DFT results

N on C's site with added H near the interface of nitrided SiO2 on the polar faces of 4H-SiC (1.4 Å into the 4H-SiC from interface 1, the Si face, (0001), of 4H-SiC against nitrided SiO2) was studied in DFT (r2SCAN) (remark: one site in one model; one charge is only metastable; the same calculation in HSE06 missed its lab check), where its transition level above valence band of 4H-SiC (0/-1) equals 2.66 eV and its transition level above valence band of 4H-SiC (-1/-2) equals 3.10 eV.